N substituting for O, with extra H, close to the interface of amorphous Al$_2$O$_3$ with bixbyite-type In$_2$O$_3$(001), 7.2 Å into the bixbyite In2O3 from interface 1 / r²SCAN (remark: one site in one model; one charge is only metastable; the passivant doesn't stay bonded at the defect; an unsure charge correction; the same calculation in HSE06 missed its lab check) / E$_V$-referenced ε(+4/+3) of bixbyite In$_2$O$_3$: -0.18 eV